Calculated properties

According to r²SCAN+rVV10, a free-standing (001) film of 6 cation layers cut from monoclinic (P21/c) ZrO2 (2×1 cell, bare, doped with 2 Sc for Zr and 1 O vacancy per 54 Å² cell, dopants in the middle layers) (remark: not checked against measurements; the doped film is only metastable; includes a rearrangement of a face) has a solution energy (taking up bixbyite Sc2O3 and giving off monoclinic ZrO2) of 0.679 eV per Sc and a magnitude of the change on doping in the vacuum-level step of 0.25 eV.

According to LDA on r²SCAN+rVV10 geometries, a free-standing (0001) film of 7 cation layers cut from α (corundum, R-3c) Al2O3 (indexed on a 4.8 × 4.8 × 13.0 Å cell, 2×2 cell, bare, doped with 1 Sc for Al per 78 Å² cell, dopants in the outermost cation layer) (remark: not checked against measurements) has a solution energy (taking up bixbyite Sc2O3 and giving off corundum) of 0.307 eV per Sc and a change on doping in the vacuum-level step (face near the dopants minus far face) of -0.87 eV.